Calculated properties

crystal & space group & system & functional & remark & photon energy at which absorption reaches 1 per μm [eV] \\
\hline
Aurivillius-phase lead bismuth niobate & Cmc2$_1$, No. 36 & gap: HSE06, wavelength: 248, thickness: 500 & r2SCAN with independent particles and HSE06's gap, where absorption reaches 1 per μm & by direct transitions alone, 0.68 eV above the indirect gap & 4.35 \\
Ba$_2$WO$_5$ & Pnma, No. 62 & - & r2SCAN with independent particles and HSE06's gap, where absorption reaches 1 per μm & by direct transitions alone, 0.08 eV above the indirect gap & 4.44 \\